[RPBE at r2SCAN's lattice] 4H-SiC (P63mc, No. 186), germanium dopant on a silicon site paired with an oxygen dopant on a carbon site (GeSi–OC), 4H polytype, charge +2, C3v symmetry, atom: the defect's O, with 3 Si and 1 Ge as neighbours: single-atom (Einstein) wavenumber (stiffest axis, with all other atoms held) = 409 cm-1